Simulation summary

According to DFT (r2SCAN), Er4Rh7Sb6 in No. 229 has a 11 component of the elastic stiffness tensor in Voigt notation of 208 GPa, a 12 component of the elastic stiffness tensor in Voigt notation of 100 GPa and a 44 component of the elastic stiffness tensor in Voigt notation of 66.8 GPa.

According to r²SCAN+rVV10, C9H12O3S in No. 4 has a 44 component of the elastic stiffness tensor in Voigt notation of 7.4 GPa, a 55 component of the elastic stiffness tensor in Voigt notation of 10.6 GPa, a 66 component of the elastic stiffness tensor in Voigt notation of 10.3 GPa, a 15 component of the elastic stiffness tensor in Voigt notation of 4.8 GPa, a 25 component of the elastic stiffness tensor in Voigt notation of -2.3 GPa and a 35 component of the elastic stiffness tensor in Voigt notation of 1.3 GPa.

At the DFT (r2SCAN) level, ordered Ge0.5Si0.5 in No. 12 shows a 46 component of the elastic stiffness tensor in Voigt notation of 0.3 GPa.

At the DFT (r2SCAN) level, Sr2GaAlS5 in No. 36 shows a 11 component of the elastic stiffness tensor in Voigt notation of 134 GPa, a 12 component of the elastic stiffness tensor in Voigt notation of 38.1 GPa, a 13 component of the elastic stiffness tensor in Voigt notation of 28.2 GPa, a 22 component of the elastic stiffness tensor in Voigt notation of 60.0 GPa, a 23 component of the elastic stiffness tensor in Voigt notation of 41.8 GPa and a 33 component of the elastic stiffness tensor in Voigt notation of 83.9 GPa.

According to DFT (r2SCAN), ScHf4Zn5 in P4/mmm has a 11 component of the elastic stiffness tensor in Voigt notation of 148 GPa, a 12 component of the elastic stiffness tensor in Voigt notation of 98.4 GPa, a 13 component of the elastic stiffness tensor in Voigt notation of 98.5 GPa, a 33 component of the elastic stiffness tensor in Voigt notation of 148 GPa, a 44 component of the elastic stiffness tensor in Voigt notation of 85.6 GPa and a 66 component of the elastic stiffness tensor in Voigt notation of 86.4 GPa.

According to r²SCAN+U, K2Co(H2P2O7)2·2H2O in P-1 has a 45 component of the elastic stiffness tensor in Voigt notation of 0.2 GPa, a 46 component of the elastic stiffness tensor in Voigt notation of 0.2 GPa and a 56 component of the elastic stiffness tensor in Voigt notation of 1.7 GPa.

At the DFT (r2SCAN) level, AgNbSe2 in No. 194 shows a 11 component of the elastic stiffness tensor in Voigt notation of 126 GPa, a 12 component of the elastic stiffness tensor in Voigt notation of 30.3 GPa, a 13 component of the elastic stiffness tensor in Voigt notation of 49.4 GPa, a 33 component of the elastic stiffness tensor in Voigt notation of 255 GPa and a 44 component of the elastic stiffness tensor in Voigt notation of 7.1 GPa.

At the DFT (r2SCAN) level, La(SO4)Cl in No. 14 shows a 44 component of the elastic stiffness tensor in Voigt notation of 25.0 GPa, a 55 component of the elastic stiffness tensor in Voigt notation of 24.3 GPa, a 66 component of the elastic stiffness tensor in Voigt notation of 28.4 GPa, a 15 component of the elastic stiffness tensor in Voigt notation of 1.0 GPa, a 25 component of the elastic stiffness tensor in Voigt notation of 7.6 GPa and a 35 component of the elastic stiffness tensor in Voigt notation of 1.7 GPa.

According to DFT (r2SCAN), SrNi6Ge4 in No. 187 has a 11 component of the elastic stiffness tensor in Voigt notation of 217 GPa, a 12 component of the elastic stiffness tensor in Voigt notation of 113 GPa, a 13 component of the elastic stiffness tensor in Voigt notation of 106 GPa, a 33 component of the elastic stiffness tensor in Voigt notation of 213 GPa and a 44 component of the elastic stiffness tensor in Voigt notation of 61.0 GPa.

At the DFT (r2SCAN) level, Rb2Co3S4 in Ibam shows a 44 component of the elastic stiffness tensor in Voigt notation of 17.9 GPa, a 55 component of the elastic stiffness tensor in Voigt notation of 17.2 GPa and a 66 component of the elastic stiffness tensor in Voigt notation of 24.9 GPa.

According to r²SCAN+rVV10, Cu2MoO4(SeO3) in No. 14 has a 46 component of the elastic stiffness tensor in Voigt notation of -13.7 GPa.

At the r²SCAN+rVV10 level, C34H32CoN6O6 in P-1 shows a 11 component of the elastic stiffness tensor in Voigt notation of 27.4 GPa, a 12 component of the elastic stiffness tensor in Voigt notation of 13.7 GPa, a 13 component of the elastic stiffness tensor in Voigt notation of 16.1 GPa, a 22 component of the elastic stiffness tensor in Voigt notation of 24.7 GPa, a 23 component of the elastic stiffness tensor in Voigt notation of 19.0 GPa and a 33 component of the elastic stiffness tensor in Voigt notation of 37.0 GPa.

At the DFT (r2SCAN) level, Ag2CuAlO4 in No. 10 shows a 46 component of the elastic stiffness tensor in Voigt notation of 0.8 GPa.

At the r²SCAN+U level, Ba2FeMoO6 in Immm (remark: elastically unstable) shows a 11 component of the elastic stiffness tensor in Voigt notation of 254 GPa, a 12 component of the elastic stiffness tensor in Voigt notation of 72.1 GPa, a 13 component of the elastic stiffness tensor in Voigt notation of 95.4 GPa, a 22 component of the elastic stiffness tensor in Voigt notation of 251 GPa, a 23 component of the elastic stiffness tensor in Voigt notation of 98.4 GPa and a 33 component of the elastic stiffness tensor in Voigt notation of 199 GPa.

According to DFT (r2SCAN), ZrRhIn in P-62m has a 11 component of the elastic stiffness tensor in Voigt notation of 191 GPa, a 12 component of the elastic stiffness tensor in Voigt notation of 140 GPa, a 13 component of the elastic stiffness tensor in Voigt notation of 135 GPa, a 33 component of the elastic stiffness tensor in Voigt notation of 125 GPa and a 44 component of the elastic stiffness tensor in Voigt notation of 70.9 GPa.

According to DFT (r2SCAN), Y6Co2Ge in No. 71 has a 44 component of the elastic stiffness tensor in Voigt notation of 33.8 GPa, a 55 component of the elastic stiffness tensor in Voigt notation of 21.6 GPa and a 66 component of the elastic stiffness tensor in Voigt notation of 29.4 GPa.

According to DFT (r2SCAN), YZrCu4Si4 in No. 123 has a 11 component of the elastic stiffness tensor in Voigt notation of 237 GPa, a 12 component of the elastic stiffness tensor in Voigt notation of 66.3 GPa, a 13 component of the elastic stiffness tensor in Voigt notation of 103 GPa, a 33 component of the elastic stiffness tensor in Voigt notation of 237 GPa, a 44 component of the elastic stiffness tensor in Voigt notation of 95.8 GPa and a 66 component of the elastic stiffness tensor in Voigt notation of 74.8 GPa.

According to DFT (r2SCAN), La3YGe2C in No. 71 has a 11 component of the elastic stiffness tensor in Voigt notation of 147 GPa, a 12 component of the elastic stiffness tensor in Voigt notation of 24.3 GPa, a 13 component of the elastic stiffness tensor in Voigt notation of 37.4 GPa, a 22 component of the elastic stiffness tensor in Voigt notation of 121 GPa, a 23 component of the elastic stiffness tensor in Voigt notation of 30.3 GPa and a 33 component of the elastic stiffness tensor in Voigt notation of 128 GPa.

According to DFT (r2SCAN), Mg8PtAg2 in No. 12 has a 46 component of the elastic stiffness tensor in Voigt notation of 2.3 GPa.

According to DFT (r2SCAN), Y4PtAg in No. 216 has a 11 component of the elastic stiffness tensor in Voigt notation of 103 GPa, a 12 component of the elastic stiffness tensor in Voigt notation of 44.9 GPa and a 44 component of the elastic stiffness tensor in Voigt notation of 25.2 GPa.

At the DFT (r2SCAN) level, Sc2PtSb in No. 38 shows a 44 component of the elastic stiffness tensor in Voigt notation of 35.5 GPa, a 55 component of the elastic stiffness tensor in Voigt notation of 57.5 GPa and a 66 component of the elastic stiffness tensor in Voigt notation of 74.8 GPa.

At the DFT (r2SCAN) level, BaTiSeS2 in No. 20 (remark: elastically unstable) shows a 11 component of the elastic stiffness tensor in Voigt notation of 85.6 GPa, a 12 component of the elastic stiffness tensor in Voigt notation of 29.3 GPa, a 13 component of the elastic stiffness tensor in Voigt notation of 15.8 GPa, a 22 component of the elastic stiffness tensor in Voigt notation of 78.5 GPa, a 23 component of the elastic stiffness tensor in Voigt notation of 19.9 GPa and a 33 component of the elastic stiffness tensor in Voigt notation of 106 GPa.

At the DFT (r2SCAN) level, beta-OsP4 in P-1 shows a 44 component of the elastic stiffness tensor in Voigt notation of 158 GPa, a 55 component of the elastic stiffness tensor in Voigt notation of 158 GPa, a 66 component of the elastic stiffness tensor in Voigt notation of 153 GPa, a 14 component of the elastic stiffness tensor in Voigt notation of -8.4 GPa, a 15 component of the elastic stiffness tensor in Voigt notation of -0.7 GPa and a 16 component of the elastic stiffness tensor in Voigt notation of 1.0 GPa.

At the r²SCAN+rVV10 level, 3BS (Pb4O2(SO4)(OH)2) shows a 24 component of the elastic stiffness tensor in Voigt notation of 6.2 GPa, a 25 component of the elastic stiffness tensor in Voigt notation of -0.6 GPa, a 26 component of the elastic stiffness tensor in Voigt notation of 0.1 GPa, a 34 component of the elastic stiffness tensor in Voigt notation of 0.7 GPa, a 35 component of the elastic stiffness tensor in Voigt notation of -2.8 GPa and a 36 component of the elastic stiffness tensor in Voigt notation of -4.1 GPa.

At the DFT (r2SCAN) level, Sr2CaNi9 in No. 166 shows a 11 component of the elastic stiffness tensor in Voigt notation of 153 GPa, a 12 component of the elastic stiffness tensor in Voigt notation of 81.1 GPa, a 13 component of the elastic stiffness tensor in Voigt notation of 69.1 GPa, a 33 component of the elastic stiffness tensor in Voigt notation of 172 GPa, a 44 component of the elastic stiffness tensor in Voigt notation of 46.4 GPa and a 14 component of the elastic stiffness tensor in Voigt notation of 8.6 GPa.

At the r²SCAN+U level, Co2CrV3(PO4)6 in No. 1 shows a 44 component of the elastic stiffness tensor in Voigt notation of 63.1 GPa, a 55 component of the elastic stiffness tensor in Voigt notation of 47.4 GPa, a 66 component of the elastic stiffness tensor in Voigt notation of 59.7 GPa, a 14 component of the elastic stiffness tensor in Voigt notation of 5.9 GPa, a 15 component of the elastic stiffness tensor in Voigt notation of 5.8 GPa and a 16 component of the elastic stiffness tensor in Voigt notation of -4.1 GPa.

According to DFT (r2SCAN), Ag3(O2)F2 in C2/m has a 44 component of the elastic stiffness tensor in Voigt notation of 18.3 GPa, a 55 component of the elastic stiffness tensor in Voigt notation of 20.1 GPa, a 66 component of the elastic stiffness tensor in Voigt notation of 10.2 GPa, a 15 component of the elastic stiffness tensor in Voigt notation of -8.0 GPa, a 25 component of the elastic stiffness tensor in Voigt notation of -11.4 GPa and a 35 component of the elastic stiffness tensor in Voigt notation of -0.9 GPa.

At the DFT (r2SCAN) level, RhPd2Ga8 in C2/m shows a 46 component of the elastic stiffness tensor in Voigt notation of 13.9 GPa.

At the r²SCAN+rVV10 level, Cs2GeSe3 in No. 12 shows a 44 component of the elastic stiffness tensor in Voigt notation of 4.5 GPa, a 55 component of the elastic stiffness tensor in Voigt notation of 9.4 GPa, a 66 component of the elastic stiffness tensor in Voigt notation of 2.2 GPa, a 15 component of the elastic stiffness tensor in Voigt notation of 6.6 GPa, a 25 component of the elastic stiffness tensor in Voigt notation of 0.1 GPa and a 35 component of the elastic stiffness tensor in Voigt notation of -0.9 GPa.

According to DFT (r2SCAN), VNi4Al in No. 12 has a 44 component of the elastic stiffness tensor in Voigt notation of 128 GPa, a 55 component of the elastic stiffness tensor in Voigt notation of 91.0 GPa, a 66 component of the elastic stiffness tensor in Voigt notation of 76.8 GPa, a 15 component of the elastic stiffness tensor in Voigt notation of -32.1 GPa, a 25 component of the elastic stiffness tensor in Voigt notation of -30.1 GPa and a 35 component of the elastic stiffness tensor in Voigt notation of 58.4 GPa.

According to DFT (r2SCAN), Nb12MoO33 in No. 1 has a 11 component of the elastic stiffness tensor in Voigt notation of 293 GPa, a 12 component of the elastic stiffness tensor in Voigt notation of 128 GPa, a 13 component of the elastic stiffness tensor in Voigt notation of 112 GPa, a 22 component of the elastic stiffness tensor in Voigt notation of 296 GPa, a 23 component of the elastic stiffness tensor in Voigt notation of 79.7 GPa and a 33 component of the elastic stiffness tensor in Voigt notation of 302 GPa.

According to r²SCAN+rVV10, Ba3Al2As4 in No. 15 has a 46 component of the elastic stiffness tensor in Voigt notation of -1.6 GPa.